Calculated properties

Compound, Symmetry, System, Functional, Remark, Result
free-standing (101) slab of polar orthorhombic (Pca21) HfO2 with 8 cation layers, -, "bulk P along [001], HF surface density of 3 per 36 Å² on each of the two faces", r²SCAN+rVV10, not checked against measurements; it may have no barrier to the lower form; only metastable, average metal–fluorine bond distance for F bonded to 2 cations at the negatively poled surface 2.12 Å; average net Bader charge of F with 2 cation neighbors at the P− surface -0.77 e
Rh, Fm-3m, "solute W on the (111) surface, unreconstructed, with the B step (close-packed, with a triangular microfacet), on the vicinal (332) surface with terraces 12.3 Å wide, one W per 8.0 Å of step, with W in place of a step-edge Rh atom", DFT (PBEsol), converged only to about 0.04 eV, work-function shift Δφ with respect to the clean surface 0.02 eV
ZrSiO4, I41/amd, interstitial Pd, r²SCAN with HSE06 band edges, a lower state may be missing, "ZPL energy for hole capture by the 0 charge state 3.41 eV; lattice reorganization energy λ (h⁺ capture, initial q = 0) 1.12 eV; mean energy of the phonons coupled to hole capture by a centre of charge 0 64 meV; Huang–Rhys factor S (lower bound, hole capture, q = 0) 17.6; classical barrier ΔEb for non-radiative hole capture in the 0 charge state 1.17 eV; luminescence band width at 300 K for capture of a hole by the defect with charge 0 0.68 eV"
cubic BAs, -, "point defect Sn_B, minimum-energy configuration at every charge state", HSE06 hybrid DFT, one charge would lose its carrier to a band; not checked against measurements, "(+/0) level relative to the valence band maximum 1.85 eV; pressure coefficient of ε(+1/0) − EV -6 meV/GPa; d(EC − ET)/dp, +1/0 level -1 meV/GPa"